Crystal & Symmetry & Case & Method & Remark & Net moment [μB per atom] \\
\hline
C14 Laves phase Fe2Ti & - & - & rVV10 & - & 0.35 \\
Ba2MnCoO6 & P4/mmm & - & revPBE & - & 0.59 \\
WCoSr2S6 & Fm-3m, no. 225 & P = 8 GPa & AM05 & - & 0.08 \\
Rb2CuCl4 & Cmce & -1% biaxial strain in the (001) plane & PBEsol & - & 0.13 \\
AlCrBr6 & - & two-dimensional (2D) nanosheet & PBEsol & - & 0.38 \\
Co2Fe2N & P4/mmm, no. 123 & (001) in-plane biaxial strain of +1.6%, no out-of-plane cell relaxation & r2SCAN & - & 1.78 \\
CrFeO4 & - & two-dimensional (2D) nanosheet, uniaxial strain εyy = +1.5%, y in-plane and ⊥ shortest lattice vector & PBE & - & 0.74 \\
KLaNbRuO6 & F-43m & - & r2SCAN & - & 0.10 \\
NiIr2Fe & P-6m2, no. 187 & - & PBE & - & 0.39 \\
MnS & I-4m2, no. 119 & (001)-plane biaxial strain: +2% & PBE+U & - & 0.00 \\
MoFe2 & P63/mmc, no. 194 & - & PBEsol & doubtful & 0.39 \\
GaPtMn2 & Pmmm, no. 47 & - & r2SCAN & - & 0.00 \\